Computed values

Zn2TeSe (P3m1), Al substitutional on Zn, site 1b at 1/3 2/3 0.47; HSE06; E(+1/0) - E_VBM: 1.48 eV; donor ionization energy (+1/0): 0.02 eV
YAgSe2 (P212121), Mg substitutional on Y; r²SCAN with HSE06 band edges; acceptor ionization energy (0/-1): 0.03 eV; E_CBM - E(0/-1): 2.03 eV